Simulation summary

Formula; Symmetry; Method; Refractive index at 589 nm (at 29° from a); Refractive index at 589 nm (along b); Refractive index at 589 nm (at 28° from c)
C8H10O3; No. 4; r²SCAN+rVV10 shifted to the HSE06 gap; 1.57; 1.67; 2.22